Calculated properties

| Formula | Case | Method | Remark | RA_doped − RA_clean [fΩ m²] | Resistance–area product (RA) [fΩ m²] | Average electron reflection coefficient [%] | Landauer conductance per unit area [×10¹⁵ S/m²] |
|---|---|---|---|---|---|---|---|
| Si at the Σ3 (112)[1-10] CTB in BCC Mo | substituting for Mo, 8.22 solute atoms per nm² | PBEsol + Landauer transport | the same calculation in r2SCAN missed its lab check on pure metals' clean boundaries; may not be converged | 0.556 | 1.20 | 59.9 | 0.4974 |